| Crystal | System | Method | Bond order (Wiberg) of the Ge–O linkage to the departing fragment | Partial charge on the central Ge from IAO population analysis [e] | IAO-derived partial atomic charge on the O being displaced [e] |
|---|---|---|---|---|---|
| the intermediate in the aqueous cleavage of the Ge-O bond of Ge(GeH3)3-OH (a cluster model of germanium) by acid hydrolysis with H3O⁺ | 3 further explicit waters, etchant at 1 mol/L, associative path; at this point: adduct | ωB97M-V/SMD//B3LYP-D4 | 0.19 | 0.37 | -0.75 |
| second transition state in the aqueous cleavage of the Ge-O bond of Ge(OH)3-OH by OH⁻ | 3 further explicit waters, etchant at 1 mol/L, associative path; at this point: Ge-O breaks and 2 H transfers | ωB97M-V/SMD//B3LYP-D4 | 0.20 | 1.73 | -0.78 |
| TS2 structure on the Ge–O cleavage pathway of Ge(OH)-OGeOH (a molecular model of GeO) reacting with HF in water | 3 further explicit waters, etchant at 1 mol/L, associative path; at this point: 2 H transfers | ωB97M-V/SMD//B3LYP-D4 | 0.68 | 0.85 | -0.89 |
| TS2 structure on the Ge–O cleavage pathway of Ge(OH)-OGeOH (a molecular model of GeO) reacting with H₃PO₄ in water | 3 further explicit waters, etchant at 1 mol/L, associative path; at this point: H transfer | ωB97M-V/SMD//B3LYP-D4 | 0.62 | 0.88 | -0.84 |
| second reaction intermediate (IM2) in the aqueous-phase Ge–O scission of the GeO₂ model cluster Ge(OH)₃-OGe(OH)₃ by H₃PO₄ | 4 further explicit waters, etchant at 1 mol/L, associative path; at this point: adduct | ωB97M-V/SMD//B3LYP-D4 | 0.36 | 1.75 | -0.81 |